DFT results

Crystal	Space group	Theory	Result
Mo5As2P4	P-6m2	r²SCAN	compression modulus 181 GPa
Ni6Ru7Al12Te	P-4m2	r²SCAN	formation enthalpy -0.67 eV atom⁻¹